Computed values

β-Si3N4(0001) with 6.0 F and 6.0 NH per nm², after adsorbing 1.3 HF per nm², 1.50 nm² cell by rev-vdW-DF2//r2SCAN+rVV10 (remark: a rebuilt layer, which a real surface needn't reach) → shift of the vacuum level from the unmodified surface (against the potential deep in the slab) -0.23 eV
4H-SiC(11-20) with 3.7 HCl nm⁻² adsorbed on the initially clean surface, 1.07 nm^2 surface supercell by HSE06//r2SCAN+rVV10 (remark: r2SCAN+rVV10 missed its lab check on level shifts) → shift of the vacuum level from the unmodified surface (against the potential deep in the slab) 0.32 eV
AlN(10-10) surface carrying 2.2 adsorbed chlorine atoms per nm², with no adsorbates beforehand, 0.93 nm^2 surface supercell by HSE06//r2SCAN+rVV10 → shift of the vacuum level from the unmodified surface (against the potential deep in the slab) 1.20 eV
a rearranged form of α-cristobalite SiO2(101) with NH2, after replacing 3.7 NH2 per nm² by F, 1.63 nm² cell by RPBE//r2SCAN+rVV10 (remark: the surface is metastable, as it has a lower form) → shift of the vacuum level from the unmodified surface (against the potential deep in the slab) 1.82 eV